{"formula": "Ir3Si4", "sg": "Pnma", "xc": "r²SCAN", "Ir RMS displacement per axis at 0 K [Å]": 0.027, "Si RMS displacement per axis at 0 K [Å]": 0.044}
{"formula": "triclinic MgV4O10", "sg": "P-1", "xc": "r²SCAN+U", "Mg RMS displacement per axis at 0 K [Å]": 0.052, "V RMS displacement per axis at 0 K [Å]": 0.038, "O RMS displacement per axis at 0 K [Å]": 0.058}
{"formula": "Li2ZnSiO4", "sg": "Pmn21", "xc": "r²SCAN", "Li RMS displacement per axis at 0 K [Å]": 0.078, "Zn RMS displacement per axis at 0 K [Å]": 0.042, "Si RMS displacement per axis at 0 K [Å]": 0.041, "O RMS displacement per axis at 0 K [Å]": 0.054}
{"formula": "monoclinic Zn2MoO4(SeO3)", "sg": "P2_1", "xc": "r²SCAN", "Zn RMS displacement per axis at 0 K [Å]": 0.046, "Mo RMS displacement per axis at 0 K [Å]": 0.039, "Se RMS displacement per axis at 0 K [Å]": 0.040, "O RMS displacement per axis at 0 K [Å]": 0.066}
{"formula": "hexagonal LiBeSb", "sg": "P6_3mc", "xc": "r²SCAN", "Li RMS displacement per axis at 0 K [Å]": 0.099, "Be RMS displacement per axis at 0 K [Å]": 0.071, "Sb RMS displacement per axis at 0 K [Å]": 0.036}
{"formula": "AgAlSiO4", "sg": "I-4", "xc": "r²SCAN", "Ag RMS displacement per axis at 0 K [Å]": 0.048, "Al RMS displacement per axis at 0 K [Å]": 0.045, "Si RMS displacement per axis at 0 K [Å]": 0.043, "O RMS displacement per axis at 0 K [Å]": 0.059}
{"formula": "zincblende aluminium phosphide", "xc": "r²SCAN", "Al RMS displacement per axis at 0 K [Å]": 0.051, "P RMS displacement per axis at 0 K [Å]": 0.048}
{"formula": "Mg2Mo3O8", "sg": "P63mc", "xc": "r²SCAN+U", "Mg RMS displacement per axis at 0 K [Å]": 0.048, "Mo RMS displacement per axis at 0 K [Å]": 0.029, "O RMS displacement per axis at 0 K [Å]": 0.051}